First-principles data

Calculations on BaAl3Si (space group I4mm) with r²SCAN yield a modulus of rigidity of 39.2 GPa, a Young's modulus of 96.2 GPa, a Poisson's ratio ν of 0.23, a calculated density of 3.64 g/cm³, a bulk modulus of elasticity of 58.0 GPa and an elastic anisotropy index Aᵁ of 0.86.
Calculations on Rh₅Mg₂GeB₂ (space group P4/mbm) with r²SCAN yield a ρλ along the worst axis of 36.6 ×10⁻¹⁶ Ω m².
With r²SCAN, we obtain for Ca8Au2Bi (space group C2/m) a reflectance at a wavelength of 450 nm of 46 %, a reflectance at a wavelength of 550 nm of 54 %, a reflectance at a wavelength of 633 nm of 59 % and a reflectance at a wavelength of 650 nm of 59 %.
Calculations on ordered Hf₀.₅Zr₀.₅W₂ (space group F-43m) with r²SCAN yield a reflectance at a wavelength of 450 nm of 62 %, a reflectance at a wavelength of 550 nm of 59 %, a reflectance at a wavelength of 633 nm of 58 % and a reflectance at a wavelength of 650 nm of 58 %.
With r2SCAN+U+rVV10, we obtain for MnSrRb₂Br₆ (space group Fm-3m) a splitting between the top valence band and the next same-spin band of 0.00 eV.
With r2SCAN+rVV10, we obtain for PbSn5Br12 (space group C2/m) a volume per atom of 34.0 Å3/atom.
Calculations on CeMgZn2 (space group Fm-3m) with r²SCAN yield a Drude plasma energy ħΩ_p of 4.51 eV, an rms band velocity at the Fermi level of 4.94 ×10⁵ m/s, a product of resistivity and mean free path of 13.8 ×10⁻¹⁶ Ω m² and a degree of transport spin polarisation of -36 %.
Calculations on Ni₉FeCr₂ (space group P4/mmm) with r²SCAN yield an interband imaginary permittivity ε″ at 0.5 eV of 82, an interband imaginary permittivity ε″ at 0.75 eV of 63, an interband imaginary permittivity ε″ at 1 eV of 45, an interband imaginary permittivity ε″ at 1.25 eV of 43, an interband imaginary permittivity ε″ at 1.5 eV of 38 and an interband imaginary permittivity ε″ at 2 eV of 30.
Calculations on Ba7Pd(BO3)6 (space group R-3) with r²SCAN yield a modulus of rigidity of 30.6 GPa, a Young's modulus of 80.3 GPa, a Poisson's ratio ν of 0.31, a calculated density of 5.02 g/cm³, a bulk modulus of elasticity of 68.5 GPa and an elastic anisotropy index Aᵁ of 0.15.
With r2SCAN+rVV10, we obtain for C₃H₈ClNO₂ (space group P2₁/c) a magnitude of the Cl quadrupole coupling constant of 4.96 MHz and a highest NQR transition frequency for Cl of 2.73 MHz.
With r²SCAN, we obtain for Ni₂Mn (space group Pnma) a Drude plasma energy ħΩ_p of 4.65 eV, an rms band velocity at the Fermi level of 4.02 ×10⁵ m/s, a product of resistivity and mean free path of 13.2 ×10⁻¹⁶ Ω m², a lowest free-carrier plasma energy of 4.30 eV, a maximum plasma energy ħω_p of 4.88 eV and a resistivity × MFP along the best axis of 12.4 ×10⁻¹⁶ Ω m².
Calculations on TiCe₃K₃Se₈ (space group R-3m) with r2SCAN+rVV10 yield a magnitude of the Ti quadrupole coupling constant of 2.17 MHz and a highest NQR transition frequency for Ti of 0.465 MHz.
Calculations on GaLiRb₂Sb₂ (space group Ibam) with r2SCAN+rVV10 yield a volume per atom of 31.8 Å3/atom.
With r²SCAN, we obtain for OsHfP (space group P-62m) a ħω_p (intraband, unscreened) of 3.24 eV, a minimum Drude plasma frequency over polarization directions of 2.28 eV, a first (lowest) plasmon energy of 22.86 eV, a solar absorptance of an opaque sample of 49 %, a daylight transmittance of a 10 nm film of 24 % and a width of the photon-energy range with hyperbolic dispersion of 0.00 eV.
Calculations on NaCuF3 (space group P21/c) with r²SCAN (remark: elastically unstable) yield a 44 component of the elastic stiffness tensor in Voigt notation of 30.7 GPa, a 55 component of the elastic stiffness tensor in Voigt notation of 24.7 GPa, a 66 component of the elastic stiffness tensor in Voigt notation of -20.6 GPa, a 15 component of the elastic stiffness tensor in Voigt notation of -9.8 GPa, a 25 component of the elastic stiffness tensor in Voigt notation of -1.3 GPa and a 35 component of the elastic stiffness tensor in Voigt notation of -2.1 GPa.
With r²SCAN, we obtain for Rh₂Eu₃H₁₂ (space group P-3m1) a distance to the convex hull of 0.0 meV per atom, a cohesive energy E_c of 3.26 eV/atom and a calculated density of 5.98 g/cm³.
With r²SCAN, we obtain for InPt₃Mg₂La₃ (space group Amm2) a V_zz(Mg) of 1.10 ×10²¹ V/m², a Mg-site field-gradient asymmetry parameter of 0.08, a magnitude of the Mg quadrupole coupling constant of 5.31 MHz, a highest NQR transition frequency for Mg of 1.59 MHz, a V_zz(In) of -1.64 ×10²¹ V/m² and an In-site field-gradient asymmetry parameter of 0.15.
Calculations on ZnRh₉Cr₂ (space group P4/mmm) with r²SCAN yield an average Bader charge of Cr of 1.04 e, an average Bader charge of Rh of -0.29 e and an average Bader charge of Zn of 0.52 e.
Calculations on Zn₂AuHf (space group Cmcm) with r²SCAN yield a ρλ along the worst axis of 24.7 ×10⁻¹⁶ Ω m².
With r²SCAN, we obtain for TlPdF4 (space group C2/c) a nearest-neighbour Pd–F distance of 1.94 angstrom and a nearest-neighbour Tl–F distance of 2.61 angstrom.
Calculations on W₃Lu₂O₁₂ (space group Pbcn) with r2SCAN shifted to the HSE06 gap yield a direct absorption edge (α = 1 μm⁻¹) of 6.31 eV, a calculated blueshift of the absorption onset from the bandgap of 0.08 eV, a direct absorption edge (α = 10 μm⁻¹) of 6.47 eV, an absorption coefficient at 589 nm from direct transitions of 0.00 per μm and a photovoltaic efficiency limit of a 0.5 μm film from direct optical transitions of 0.0 %.
Calculations on Zn₂Pt₉Mn (space group P4/mmm) with r²SCAN yield a DOS at the Fermi level (SOC included) of 0.78 per eV per atom and a cohesive energy with SOC of 4.77 eV/atom.
Calculations on BaGeF4 (space group P4/nmm) with r2SCAN+rVV10 shifted to the HSE06 gap yield an ordinary index n_o at 589 nm (E ⊥ c) of 1.77 and an index of refraction along c at a wavelength of 589 nm of 1.69.
Calculations on UZn₂CsCl₈ (space group R-3) with r2SCAN+U yield an electron band mass of 2.40 m_0.